Calculated properties

O on N's site next to Si on Al's site in wurtzite AlN in P63mc (charge +1, spin 1/2, about Cs symmetry, nucleus: N with 1 Si at 1.78 Å and 3 Al at 1.91 to 1.95 Å, 1.78 Å from the atom with the most spin) was studied in HSE06 (remark: this charge is never the stable one), where its net p spin on the atom (in its PAW sphere) equals 0.043 electrons.

Within HSE06, Ta<sub>Hf</sub>–Sr<sub>Hf</sub> in baddeleyite-type HfO<sub>2</sub> (charge 0, spin 1/2, about C1 symmetry, nucleus: O with 2 Hf at 2.03 to 2.09 Å, 1 O at 2.08 Å and 1 Sr at 2.37 Å, with the most spin) is found to have a net p spin on the atom (in its PAW sphere) of 0.471 electrons.

In<sub>Sn</sub>–In<sub>Sn</sub> in rutile SnO<sub>2</sub> in No. 136 (charge +1, spin 3/2, about C1 symmetry, nucleus: O with 2 Sn at 2.16 to 2.18 Å and 1 In at 2.30 Å, 3.37 Å from the atom with the most spin) was studied in HSE06 (remark: a lower, rearranged state exists; a state with opposed spins is lower; the ground state is unsure), where its net p spin on the atom (in its PAW sphere) equals 0.716 electrons.

Within HSE06, Si<sub>Ge</sub>–N<sub>O</sub> in rutile GeO<sub>2</sub> (charge 0, spin 1/2, about C2v symmetry, nucleus: N with 1 Si at 1.89 Å and 2 Ge at 1.93 Å, part of the defect and with the most spin) is found to have a net p spin on the atom (in its PAW sphere) of 0.585 electrons.

Within HSE06, the point defect Ag<sub>Al</sub> in corundum (Al<sub>2</sub>O<sub>3</sub>) (charge +1, spin 1/2, about C1 symmetry, nucleus: O with 3 Al at 1.83 to 1.94 Å and 1 Ag at 2.07 Å, 2.07 Å from the atom with the most spin) is found to have a net p spin on the atom (in its PAW sphere) of 0.199 electrons.

Within HSE06, Ge on Si's site next to interstitial K in α-quartz SiO2 in P3221 (charge 0, spin 1/2, about C1 symmetry, nucleus: O with 1 Si at 1.60 Å, 1 Ge at 1.83 Å and 1 K at 2.88 Å, 1.83 Å from the atom with the most spin) (remark: this charge is never the stable one) is found to have a net p spin on the atom (in its PAW sphere) of 0.016 electrons.

Within HSE06, Zn<sub>Ga</sub>–Be<sub>Ga</sub> in GaN (gallium nitride) (charge -1, spin 1/2, about C1 symmetry, nucleus: N with 1 Be at 1.81 Å, 2 Ga at 1.95 to 1.96 Å and 1 Zn at 2.30 Å, with the most spin) is found to have a net p spin on the atom (in its PAW sphere) of 0.451 electrons.

Within HSE06, the point defect Tc<sub>In</sub> in bixbyite In<sub>2</sub>O<sub>3</sub> (charge +1, spin 3/2, on the In site with 6 O at a mean 2.18 Å, about S6 symmetry, nucleus: O with 4 In at 2.12 to 2.23 Å, 4.08 Å from the atom with the most spin, mean of 6 alike) is found to have a net p spin on the atom (in its PAW sphere) of 0.007 electrons.

Va<sub>O</sub>–Ta<sub>Hf</sub> in ordered Hf<sub>0.5</sub>Zr<sub>0.5</sub>O<sub>2</sub> in No. 7 (polar orthorhombic phase, Hf and Zr in alternate (001) planes, charge -2, spin 1/2, on the O site with 1 Hf and 2 Zr at a mean 2.11 Å, about C1 symmetry, nucleus: O with 2 Hf at 2.13 to 2.24 Å and 2 Zr at 2.16 to 2.24 Å, 5.15 Å from the atom with the most spin) was studied in HSE06, where its net p spin on the atom (in its PAW sphere) equals 0.005 electrons.

Si<sub>N</sub>–B<sub>Si</sub> in β-Si<sub>3</sub>N<sub>4</sub> (charge +1, spin 1/2, on the N site with 3 Si at a mean 1.73 Å, about C1 symmetry, nucleus: N with 1 B at 1.51 Å and 2 Si at 1.74 to 1.75 Å, 2.78 Å from the atom with the most spin) was studied in HSE06, where its net p spin on the atom (in its PAW sphere) equals 0.081 electrons.

Within HSE06, C<sub>O</sub>–C<sub>O</sub> in β-Ga<sub>2</sub>O<sub>3</sub> (charge +1, spin 1/2, on the O site with 3 Ga at a mean 1.91 Å and the O site with 3 Ga at a mean 1.91 Å, about Ci symmetry, nucleus: O with 3 Ga at 1.83 to 1.92 Å, 2.9 Å from the atom with the most spin, mean of 2 alike) is found to have a net p spin on the atom (in its PAW sphere) of 0.009 electrons.

Within HSE06, Cu incorporated on the B sublattice in boron nitride (BN) in No. 216 (charge 0, spin 1, about C2v symmetry, nucleus: N with 3 B at 1.53 to 1.54 Å and 1 Cu at 1.82 Å, 1.82 Å from the atom with the most spin, mean of 2 alike) is found to have a net p spin on the atom (in its PAW sphere) of 0.244 electrons.

Na<sub>Zn</sub>–N<sub>O</sub> in ZnO (zinc oxide) (charge -1, spin 1/2, about C3v symmetry, nucleus: N with 3 Zn at 1.93 Å and 1 Na at 2.30 Å, part of the defect and with the most spin) was studied in HSE06, where its net p spin on the atom (in its PAW sphere) equals 0.545 electrons.

Within HSE06, Va<sub>O</sub>–N<sub>O</sub> in zircon-type ZrSiO<sub>4</sub> (charge +2, spin 1/2, about Cs symmetry, nucleus: N with 1 Si at 1.77 Å and 2 Zr at 2.23 to 2.28 Å, part of the defect and with the most spin) is found to have a net p spin on the atom (in its PAW sphere) of 0.549 electrons.

Within HSE06, C<sub>N</sub>–B<sub>Si</sub> in Si<sub>2</sub>N<sub>2</sub>O in No. 36 (charge -1, spin 1/2, about C1 symmetry, nucleus: N with 3 Si at 1.72 to 1.73 Å, 2.83 Å from the atom with the most spin) is found to have a net p spin on the atom (in its PAW sphere) of 0.017 electrons.

Within HSE06, the point defect Mn<sub>Zr</sub> in monoclinic ZrO<sub>2</sub> (charge -2, spin 5/2, about C1 symmetry, nucleus: O with 2 Zr at 1.97 to 2.08 Å and 1 Mn at 2.09 Å, 2.09 Å from the atom with the most spin) is found to have a net p spin on the atom (in its PAW sphere) of 0.020 electrons.

Ge on La's site next to Ge on La's site in hexagonal La2O3 in P-3m1 (charge +1, spin 1/2, about C1 symmetry, nucleus: O with 1 Ge at 1.87 Å and 5 La at 2.76 to 3.03 Å, 1.87 Å from the atom with the most spin) was studied in HSE06 (remark: this charge is never the stable one), where its net p spin on the atom (in its PAW sphere) equals 0.111 electrons.

Be on C's site next to interstitial H in C in Fd-3m (charge 0, spin 1/2, about Cs symmetry, nucleus: Be with 1 H at 1.25 Å and 4 C at 1.58 to 1.87 Å, part of the defect, 1.8 Å from the atom with the most spin) was studied in HSE06 (remark: probably depends on the cell's size), where its net p spin on the atom (in its PAW sphere) equals 0.067 electrons.

La on Hf's site next to La on Hf's site in HfSiO4 in I41/amd (charge 0, spin 1, about C1 symmetry, nucleus: O with 1 Si at 1.65 Å and 1 Hf at 2.09 Å, with the most spin) was studied in HSE06 (remark: the defect's images may have set the spin's place), where its net p spin on the atom (in its PAW sphere) equals 0.484 electrons.

H<sub>i</sub>–Al<sub>Ti</sub> in rutile TiO<sub>2</sub> (charge +1, spin 1/2, about C1 symmetry, nucleus: O with 3 Ti at 1.95 to 2.00 Å, 2.77 Å from the atom with the most spin) was studied in HSE06, where its net p spin on the atom (in its PAW sphere) equals 0.020 electrons.

The point defect W<sub>Ti</sub> in tetragonal SrTiO<sub>3</sub> (charge +1, spin 1/2, about C1 symmetry, nucleus: O with 1 Ti at 1.95 Å, 1 W at 1.97 Å and 2 Sr at 2.74 to 2.76 Å, 1.97 Å from the atom with the most spin) was studied in HSE06 (remark: some of the distortion may be the host's own), where its net p spin on the atom (in its PAW sphere) equals -0.004 electrons.